Simulation summary

| Compound | Symmetry | System | Theory | Remark | Result |
|---|---|---|---|---|---|
| bare (110) face of tungsten | - | reaction Mo(PhEt)2 → C16H19Mo* + H* (by C-H scission; Mo(PhEt)2 = bis(ethylbenzene)molybdenum) at a full inhibitor layer of trimethoxy(propyl)silane (bound by Si(nPr)(OMe)3 → SiC5H13O2* + CH2O* + ½ H2; 2.0 per nm²), 1.48 nm² cell | r2SCAN+rVV10 | not checked against measurements; the inhibitors move aside, over an unknown barrier | apparent barrier (transition state vs. separated reactants) 1.46 eV; activation energy from the adsorbed state 2.33 eV; transition-state energy difference between the inhibited and uninhibited surfaces (inhibited − uninhibited, each at its best site) 5.36 eV; E(adsorbed products) − E(separated reactants) 0.79 eV |
| amorphous InGaZnO4 of low density (4.75 g/cm³) | - | O atom (bonded to 1 In, 1 Ga and 1 Zn; 2.70 Å from the defect) at an O vacancy holding two H (charge +2; as one H on metal and a hydroxyl; the missing O was bonded to 2 In and 1 Zn; nearest metals In at 2.0 Å, Zn at 2.5 Å, Zn at 2.8 Å, Zn at 3.7 Å and Ga at 4.0 Å) | LAK on r2SCAN geometries | such values missed their lab check; a learned potential made the glass; includes a lasting rearrangement of the glass | ¹⁷O NMR quadrupolar coupling parameter C_Q 4.40 MHz |
| amorphous In-Ga-Zn oxide (In:Ga:Zn = 2:1:3) | - | O atom (bonded to 1 In, 1 Ga and 2 Zn at 1.90 to 2.38 Å), defect-free, quenched sample 2 | r2SCAN with semicore states | such values missed their lab check; a learned potential made the glass | ¹⁷O NMR quadrupolar coupling parameter C_Q -2.93 MHz |
| RuAl | Pm-3m | free-standing 0.45 nm thick (100) film, 3 atomic layers, both faces Al-terminated | PBEsol on rescaled r2SCAN geometries | not checked against measurements | per-atom excess energy E_exc vs. bulk (0 K, extra atoms vs. Al metal) 0.412 eV per atom; 0 K surface excess energy per nominal area with a metallic Al reservoir for off-stoichiometric atoms 1.12 J m-2 |
| reaction Me-amd* → CH3CNCH3* + CH3N* on Si-terminated MnP-type RhSi(011) (axes b < a < c) | - | Me-amd: N,N'-dimethylacetamidinate | harmonic transition-state theory on r2SCAN+rVV10//rev-vdW-DF2 | the same calculation in rev-vdW-DF2 missed its lab check on barriers | log10 k_fwd (s⁻¹) at 200 °C 2.0; log10 k_fwd (s⁻¹) at 300 °C 3.9; log10 k_fwd (s⁻¹) at 400 °C 5.3; log10 of the reverse rate constant in s⁻¹ at 300 °C, per site at unit coverages 11.2 |
| a 6-atom Ni cluster on Ta(110) | - | lowest heaped or upright form | r2SCAN+rVV10 | - | shortest Ni-Ni distance in the cluster 2.29 Å; closest contact with a surface Ta atom 2.39 Å; cluster charge by Bader (QTAIM) partitioning -2.82 e; cluster-projected net spin moment, Hirshfeld scheme 0.9 μ_B; adhesion energy relative to the free cluster frozen in its supported geometry (positive = bound) 17.02 eV |
| a-HfO2 (6.7 OH/nm²) | - | surface Hf atom (bonded to 6 O, and to N of the adsorbate; 3.0 Å below the adsorbate-free surface's top heavy atom) beside reacted Sn(NMe2)4 (turned into C8H25N4Sn (with H from the slab, on Hf and O)), coverage 0.84 per nm² | PBEsol ΔSCF on r2SCAN+rVV10 geometries | its lab check passed, but had no case like this; one small patch, and a learned potential made the glass; its calibration, in a metal, may not carry over; other products may be lower; less sure for a transition metal in a compound | binding energy Eb of the hafnium 4f7/2 level with respect to the vacuum level of the surface without adsorbates (calibrated to one measured line) 20.52 eV |
| gaseous MgI⁻ | - | singlet, anion of: magnesium monoiodide | ωB97X-D3(BJ) | - | zero point energy (ZPE) 0.013 eV; harm. freq. 211 cm-1 |
| Hf2Pd | #139 | r2SCAN structure | DFT-PBEsol | - | average carrier speed at the Fermi level 5.31 ×10⁵ m/s |
| amorphous In-Ga-Zn oxide (In:Ga:Zn = 3:1:1) | - | Ga atom (bonded to 4 O; 2.37 Å from the defect) at interstitial H (charge -1; as a hydroxyl; nearest metals Ga at 2.4 Å, Zn at 2.7 Å, Ga at 2.8 Å, Zn at 2.8 Å and Zn at 3.0 Å) | HSE06 on r2SCAN geometries | such values missed their lab check; a learned potential made the glass; it may ionize in a larger cell; metals trap two of the electrons, and in HSE06 such forms are almost never as stable as charge +1; includes a lasting rearrangement of the glass | NQCC C_Q for Ga-71 18.6 MHz |
| Ru2Al3 | #139 | V_Ru–N complex | PBEsol on rescaled r2SCAN geometries | not checked against measurements | log₁₀(N_vac/N_host) for a trapped N fraction of 0.5 at T = 100 °C -14.3; log₁₀(N_vac/N_host) for a trapped N fraction of 0.5 at T = 400 °C -8.1; log₁₀(N_vac/N_host) for a trapped N fraction of 0.5 at T = 800 °C -5.2 |
| reaction Co(Cp)* → Co(cyclo[CCHCHCHCH])* + H* on Si-terminated CoSi2(111) precovered with 2.0 Co(Cp) per nm² | - | 1.49 nm² cell | harmonic transition-state theory on r2SCAN+rVV10//rev-vdW-DF2 | the same calculation in rev-vdW-DF2 missed its lab check on clean surfaces' barriers; only an estimate, as no saddle converged | log10 k_fwd (s⁻¹) at 200 °C -6.6; log10 k_fwd (s⁻¹) at 300 °C -3.2; log10 k_fwd (s⁻¹) at 400 °C -0.8; log10 of the reverse rate constant in s⁻¹ at 300 °C, per site at unit coverages -0.9 |
| second intermediate in the aqueous cleavage of the Hf-O bond of Hf(OH)3-OTi(OH)3 (a cluster model of doped or mixed HfO2) by H3PO4 | - | 3 further explicit waters, etchant at 1 mol/L, a path on which the metal first binds the new group; at this point: with the bond whole and a new group other than water on the metal | B3LYP-D4/C-PCM | - | Hf–O distance to the leaving group 2.174 Å |
| a-InGaZnO (In:Ga:Zn = 2:1:1) | - | O atom (bonded to 2 In and 1 Ga; 2.74 Å from the defect) at an O vacancy holding one H (charge -1; as H on metal; the missing O was bonded to 1 Ga and 2 Zn; nearest metals Zn at 1.6 Å, Ga at 1.6 Å, Zn at 2.2 Å, Zn at 2.6 Å and In at 3.3 Å) | LAK on r2SCAN geometries | such values missed their lab check; a learned potential made the glass; the structure isn't a minimum in HSE06; it may ionize in a larger cell; metals trap two of the electrons, and in HSE06 such forms are almost never as stable as charge +1 | ¹⁷O NMR quadrupolar coupling parameter C_Q 5.76 MHz |
| the hcp Ru(0001) / 3 atomic planes of N-terminated rock-salt TiN(111) / hcp Ru(0001) junction | - | listed from the bottom up, matched at 9:7:9 surface cells, strained by up to 1.6%, each crystal's close-packed rows turned from the last one's by 19° then 19° | DFT-r2SCAN | an idealized interface | interlayer gap between the lower Ru and the TiN 1.74 Å; d_min(Ru-N) between the bottom Ru and the TiN 2.02 Å; d_min(Ru-Ti) between the bottom Ru and the TiN 2.87 Å |
| water-induced splitting of the Si–N linkage of SiF3-NHSiH3 (a molecular model of silicon nitride) in aqueous media | - | 3 further explicit waters, in pure water, associative path | ωB97M-V/C-PCM//B3LYP-D4 | this method missed its lab check | Gibbs free energy of the product complex relative to the separated reactants at 25 °C -45.2 kJ mol⁻¹ |
| the reaction Ir(Me-amd)(CO)2* → Ir(Me-amd)(CO)* + CO* on Ir(111) | - | Me-amd: N,N'-dimethylacetamidinate | optB88-vdW//rev-vdW-DF2 | the same calculation in rev-vdW-DF2 missed its lab check | reaction barrier measured from the adsorbed reactant 0.14 eV; transition-state energy relative to the gas-phase reactant -3.21 eV |
| amorphous In-Zn oxide (In:Zn = 1:5) | - | Zn atom (neighbours O at 2.01, 2.02, 2.04, 2.10 and 2.21 Å; nearest metal Zn at 2.89 Å; 2.58 Å from the defect) at interstitial H (charge 0; as H on metal; nearest metals Zn at 1.7 Å, Zn at 2.2 Å, Zn at 2.6 Å, In at 2.6 Å and Zn at 2.6 Å) | LAK on r2SCAN geometries | a learned potential made the glass; the isotropic part lacks core polarization; this form is never the stable one in HSE06 | ⁶⁷Zn isotropic hyperfine parameter A_iso -6.6 MHz; ⁶⁷Zn hyperfine coupling Axx (smallest-magnitude principal value) -6.4 MHz; intermediate-magnitude ⁶⁷Zn A-tensor principal component -6.7 MHz; largest-magnitude ⁶⁷Zn A-tensor principal component -6.9 MHz |
| Mo(110) (clean surface) | - | ordered monolayer of the carboxylic acid C7H6O2 (R-COOH → RCOO* + ½ H2, R = phenyl), 3.58 molecules per nm², 1 per cell | rev-vdW-DF2 | a carboxylate has bent over, and binds through its carbon too | mean number of adsorbate–substrate bonds 8 per molecule; bond length ⟨r(O_mol–Mo_surf)⟩ 2.22 Å; bond length ⟨r(C_mol–Mo_surf)⟩ 2.51 Å |
| aqueous cleavage of the Si-O bond of SiF3-OSi(CH3)3 (a cluster model of a silylated oxide or low-k film) by F⁻ | - | 3 further explicit waters, etchant at 1 mol/L, associative path | r2SCAN-D4/SMD//B3LYP-D4 | this method missed its lab check; the change with temperature is unreliable | log10 of the pseudo-first-order Eyring rate constant per bond in s⁻¹ at 80 °C and 1 mol/L etchant 6.7 |
| dissociation of adsorbed Ir(CH2CHCH2) into adsorbed Ir and CH2CHCH2 on the Si-terminated (011) surface of IrSi (lattice parameters b < a < c) | - | - | r2SCAN+rVV10//rev-vdW-DF2 | the same calculation in rev-vdW-DF2 missed its lab check; the surface itself rearranges; the barrier may be far too high, as the path may not begin at the reactant's lowest pose | reaction barrier measured from the adsorbed reactant 1.80 eV |
| the reaction Ru(CH2CHCHCH2)(CO)3* + O* → Ru(CH2CHCHCH)(CO)3* + OH* on Ru(0001) | - | - | RPBE//rev-vdW-DF2 | a much lower path may exist | E_act vs. separately adsorbed reactants 2.33 eV |
| Sigma 3 (55-1)/(117)[1-10] asymmetrical tilt GB in ZrN with the NaCl structure | - | - | DFT-r2SCAN | not checked against measurements; a lower structure may exist; the cut leaves faces that lie above the crystal's plain ones | interfacial work of separation 3.55 J m-2 |
| the aqueous reaction H2O2 + Si(OH)(GeH3)(SiH3)2 → H2O + Si(OH)(SiH3)2(OGeH3) | - | undissociated molecules at 1 mol/L in pure water, no explicit solvent | ωB97M-V/C-PCM//B3LYP-D4 | checked against only a few measurements | reaction Gibbs energy ΔrG at 25 °C -441.5 kJ mol⁻¹ |